| Formula | Case | Theory | Remark | Result |
|---|---|---|---|---|
| the reaction RuCp2* → Ru(cyclo[CCHCHCHCH])(Cp)* + H* on Al-terminated RuAl(100) precovered with 3.1 CH3CH(CH2)CH3 per nm² | 1.61 nm² cell | RPBE//rev-vdW-DF2 | the saddle has no imaginary mode on a rigid slab | energy of the activated complex relative to the reactant in the gas phase 3.01 eV; ETS(covered) − ETS(clean), both relative to the gas phase 1.55 eV |
| amorphous ternary oxide containing indium and zinc in a mole ratio of 1 to 5 | Zn atom (neighbours O at 1.97, 2.01, 2.02 and 2.02 Å; nearest metal Zn at 2.93 Å; 2.94 Å from the defect) at interstitial H (charge +1; as a hydroxyl; nearest metals Zn at 2.3 Å, Zn at 2.4 Å, Zn at 2.5 Å, Zn at 2.5 Å and Zn at 2.8 Å) | LAK on r2SCAN geometries | such values missed their lab check; a learned potential made the glass | ⁶⁷Zn quadrupolar coupling constant C_Q 12.0 MHz; quadrupolar asymmetry parameter ηQ 0.79 |
| interstitial H in amorphous In-W-Zn oxide (In:W:Zn = 3:1:2) | - | DFT-HSE06 | a learned potential made the glass; not checked against measurements; leaves out levels buried in the valence band | site-to-site scatter (1σ) of the occupied KS defect level, charge state -1, hydroxyl and two trapped electrons 0.35 eV |
| gaseous In(allyl)Me2 | name: (allyl)dimethylindium | G0W0@ωB97X-D3(BJ)//ωB97X-D3(BJ) | not checked against measurements | binding energy of the occupied level numbered 8 from the HOMO, degenerate sets counted once 15.9 eV; binding energy of the occupied level numbered 9 from the HOMO, degenerate sets counted once 18.3 eV; binding energy of the occupied level numbered 10 from the HOMO, degenerate sets counted once 21.4 eV; binding energy of the occupied level numbered 11 from the HOMO, degenerate sets counted once 23.7 eV; binding energy of the occupied level numbered 12 from the HOMO, degenerate sets counted once 23.8 eV; binding energy of the occupied level numbered 13 from the HOMO, degenerate sets counted once 24.8 eV |